DFT results

Q: What does DFT (PBEsol) give for NbAl₁₂ (Im3̄) (remark: without LO-TO splitting)?
A: The highest Γ-point phonon frequency is 334 cm-1.

Q: What does PET-OMAD-S (machine-learned potential) give for Ga₂AlAsSb₂ (P3m1) (remark: without LO-TO splitting)?
A: The highest Γ-point phonon frequency is 346 cm-1.